Computed values

With LAK on r²SCAN geometries, we obtain for BP (space group F-43m) doped with 6.7×10²⁰ cm⁻³ S occupying 1.56% of the P sublattice (periodic dopants in charge state q = 0, undoped lattice parameters from r2SCAN, w/o SOC) (remark: not checked against measurements) an electron Fermi energy (E<sub>F</sub> − E<sub>c</sub>) with the donors replaced by host atoms and their electrons compensated by jellium of 0.188 eV.

With TASK on r²SCAN geometries, we obtain for MgZnO2 (Pmc21) with Cl on 6.25% of the O sites (2.6×10²¹ cm⁻³) (ordered alloy, periodic array of neutral dopants, site beside 2 Mg and 2 Zn, at the undoped r2SCAN lattice, site symmetry m, no spin-orbit coupling) (remark: not checked against measurements; another form is close in energy, and other methods may prefer it) an electron Fermi energy (E<sub>F</sub> − E<sub>c</sub>) with the donors replaced by host atoms and their electrons compensated by jellium of 1.511 eV.

Calculations on As-substituted Si<sub>3</sub>Ge (P-4m2, 1.04% of Si atoms replaced, dopant density 3.8×10²⁰ cm⁻³) (ordered alloy, charge-neutral dopants repeated periodically, Si_2Ge_2-coordinated site, cell at the pristine-host r2SCAN lattice, site symmetry mm2 (C2v), spin-orbit omitted) with DFT (r2SCAN) (remark: not checked against measurements; another form is close in energy, and other methods may prefer it) yield a rigid-band Fermi level above the CBM of the pristine host at the same electron density of 0.299 eV and a D(E<sub>F</sub>) for rigid bands of the pure host at matched electron density of 3.1e+21 per eV per cm³.

With HSE06 on r²SCAN geometries, we obtain for substitutionally In-doped w-CdSe (P6_3mc), In on 6.25% of the Cd sites, 1.1×10²¹ cm⁻³ (periodic doping, neutral charge state, lattice vectors held at pristine r2SCAN+rVV10 values, SOC off) (remark: not checked against measurements) a rigid-band Fermi level above the CBM of the pristine host at the same electron density of 1.535 eV and a D(E<sub>F</sub>) for rigid bands of the pure host at matched electron density of 2e+21 per eV per cm³.